InGa2As3 [#186] by r²SCAN → calculated E_g 0.29 eV
Ba2LaNbO6 [#12] by r²SCAN (remark: doubtful) → harmonic average of the effective mass of holes over crystal directions 1.639 m_e
PtPd5 [Pmmm] by GGA-PBE → ρ 13.13 g cm⁻³, mean NN distance 2.784 Å, lattice parameter a 2.784 Å, length of lattice vector b 3.946 Å, lattice parameter c 8.368 Å, average Pd-site bond length (12 nearest neighbors) 2.788 Å
HfCrTiN3 [#44] by SevenNet-0 (machine-learned potential) (remark: without LO-TO splitting) → highest phonon wavenumber at q = 0 (without LO–TO splitting) 506 cm⁻¹
Pb2ScTaS6 [#53] by GGA-PBE → total energy with respect to the C2/m-ordered phase 18.61 meV atom⁻¹
PtCuSn2 [#58], -3% biaxial strain parallel to (001) by PET-OMAD-S (machine-learned potential) → ΔE vs. the undeformed cell 18.43 meV atom⁻¹, mean in-plane stress σ_∥ (positive = tensile) -5.335 GPa
TiMo3 [#166] by GGA-PBEsol → min. optical phonon freq. at Γ (imag. as negative) 183.4 cm⁻¹
AuBiO2 [P4mm] by optB88-vdW (remark: doubtful) → N(E) within ~0.2 eV of E_F 0.147 states/eV per atom
rock-salt ZrN [#225], +3% axial strain in the [111] direction by PET-OMat-S (machine-learned potential) (remark: without LO-TO splitting) → highest phonon wavenumber at q = 0 (without LO–TO splitting) 457 cm⁻¹
Y2Se2HI [#25], +3% biaxial strain parallel to (010) by GGA-PBEsol → volume 24.5 A^3/atom
NbSSe [#186], constrained to the MoSSe lattice by r²SCAN → N(E) within ~0.2 eV of E_F 0.854 states/eV per atom
hcp Cu [#194], +1.6% biaxial strain parallel to (0001) by MEAM (force field) → ΔE vs. the undeformed cell 4.938 meV atom⁻¹, mean in-plane stress σ_∥ (positive = tensile) 3.976 GPa
KLaTa2O6 [#123] by HSE03 → calculated E_g 0.00 eV
K2CoSiO4 [#7] by PBE+U → highest spin moment of any atom 2.690 μB
Pb3ZrTi2O9 [Pm], -0.8% biaxial strain in the (010) plane by GGA-PBE → ΔE vs. the undeformed cell 0.851 meV atom⁻¹, mean in-plane stress σ_∥ (positive = tensile) -0.975 GPa
Zn3SSeTe [#8] by revPBE+D3(BJ) → volume 23.5 A^3/atom